DFT results

We ran transition-state theory on rev-vdW-DF2//r²SCAN+rVV10 (no better than guessing on published processes) on the initial uptake of (cyclopentadienyl)tris(dimethylamido)hafnium after the inhibitor 2,2,6,6-tetramethyl-3,5-heptanedione (enol) (100 Pa; a layer with a one-molecule gap in each cell wherever it stays) on clean Ru(0001) compared with amorphous HfO₂ with an OH density of 6.7 nm⁻² (precursor at 10 Pa) (remark: this method missed its lab check on sticking probabilities; first steps on ideal surfaces, not a film's selectivity; one patch of a glass that a learned potential made; this approach missed its lab check on selectivity; uptake on Ru(0001) is rough) and found that its base-10 logarithm of the uptake rate on Ru(0001) relative to HfO₂ at 150 °C is 2.4.